one-shot HSE06 on r2SCAN+rVV10 orbitals and geometries run on free-standing (1̄11) slab of monoclinic (P21/c) HfO₂ with 6 cation layers, bare, defects per 44 Å²: 2 Y on Hf and 1 V_O, dopant position: middle layers (remark: not checked against measurements) finished: solution energy with chemical potentials set by bixbyite-type Y₂O₃ and m-HfO₂ = 0.789 eV per Y
r2SCAN+rVV10 run on Pca2_1 Hf₀.₅Zr₀.₅O₂ (010) slab in vacuum (6 cation layers), polar axis c, Hf and Zr in alternate planes, 2×1 cell, bare, doped with 2 Y for Hf and 1 O vacancy per 53 Å² cell, dopants in the second cation layer (remark: not checked against measurements; includes a move of the O vacancy to the surface) finished: solution energy with chemical potentials set by bixbyite-type Y₂O₃ and m-HfO₂ = -0.035 eV per Y, change in vacuum-level discontinuity on dopant incorporation (surface near the dopants minus remote surface) = -0.90 eV